Computed values

monoclinic HfO2 [P21/c], H_{i}, charge +1, atom: Hf with 7 O at 2.07 to 2.18 Å and 1 H at 2.35 Å, 2.3 Å from the defect by HSE06 ΔSCF on r2SCAN geometries (remark: such values missed their lab check, which had only other elements; the frozen core may make Hf's shifts 10 to 20% too large) -> core-level Hf 4f binding-energy shift (relative to the perfect crystal) 0.38 eV